Simulation summary

Calculations on an Ir-on-Mo substitution in molybdenum disilicide (space group I4/mmm, #139) (rich limits from the elemental reference phases or the onset of spontaneous vacancy formation, neglecting secondary compound phases) with RPBE on r2SCAN geometries (remark: not checked against measurements; may not be converged with the cell's size) yield a solution energy of Ir under Mo-rich conditions, relative to bulk Ir of 1.19 eV and a solution energy of Ir under Si-rich conditions, relative to bulk Ir of -0.20 eV. With harmonic transition-state theory on RPBE//rev-vdW-DF2, we obtain for the reaction HCOOH* → CHOH* + O* on Ru(0001) precovered with 3.1 Me-amd per nm² (1.59 nm² cell, Me-amd: N,N'-dimethylacetamidinate) a common logarithm of the reaction probability per surface collision from the gas phase at 300 °C, layer blocking not included of -20.9.